Ca₄Se₃ (101̄1) surface (space group R3̄m), 10.6 Å thick layer | PBEsol | vacuum work function 3.76 eV
RhCo (110) surface (space group I4₁/amd), 7.7 Å thick layer | HSE06 | vacuum work function 4.41 eV
Nb₂W₆Mo₃ (110) surface (space group C2/m), 13.2 Å thick layer | vdW-DF3-opt1 | vacuum work function 4.55 eV
Sb₂STe₂, Bi-on-Te substitution (Bi_Te) (site 1 of 4) in a sheet, substitution level 1/8 | HSE06 (remark: doubtful) | vacuum work function 5.14 eV
NaPdTl₂F₆ (100) surface (space group I4/mmm), 8.9 Å thick layer | r²SCAN+SOC | vacuum work function 5.53 eV
InSb2Te4, neutral In vacancy in a sheet, 28-atom cell | HSE06 | vacuum work function 4.50 eV
In₈Se, film with its surfaces parallel to the (100) planes, roughly 11 Å in thickness, outermost In sites occupied by Ga | HISS (remark: doubtful: this k-mesh is coarse for a metal) | vacuum work function 4.04 eV
LaIrAs2 (space group R-3m), (11-20) surface, 6.1 Å film | r²SCAN+SOC | vacuum work function 3.61 eV
AlB2-type zirconium diboride (101̄1) surface (space group P6/mmm), 12.9 Å thick layer | WC | vacuum work function 4.14 eV; vs experiment: ZrB2 (P6/mmm): work function 3.67 eV (extrapolated to 0 K; increases linearly with temperature, thermionic emission)
TaNiP (100) surface (space group Pnma), 6.0 Å thick layer | r2SCAN | vacuum work function 4.98 eV
Ni₇Al (100) surface (space group I4/mmm), 7.0 Å thick layer | PBEsol | vacuum work function 4.94 eV
NbW₃ (110) surface (space group Fm3̄m), 6.7 Å thick layer | MS-PBEl | vacuum work function 4.68 eV
Ti2Rh (space group Cmcm), (001) surface, 8.7 Å film | HSE06 | vacuum work function 4.41 eV
Ba₂IrO₆ (110) surface (space group Fm3̄m), 11.4 Å thick layer | v2-sregTM | vacuum work function 5.31 eV
Fe3Ge (space group Fm-3m), (110) surface, 8.0 Å film | LDA | vacuum work function 4.98 eV
TiPdAl (101̄0) surface (space group P6₃/mmc), 7.7 Å thick layer | r2SCAN | vacuum work function 4.83 eV